Simulation summary

rev-vdW-DF2 gives OH adsorbed on Rh(111) precovered with 1.9 acac per nm² (1.57 nm² cell, acac: acetylacetonate) a total net Bader charge summed over the adsorbate atoms of -0.41 e, a change in work function due to adsorption of 0.01 eV and an upper end of the adsorbate's harmonic vibrational spectrum of 3388 cm⁻¹.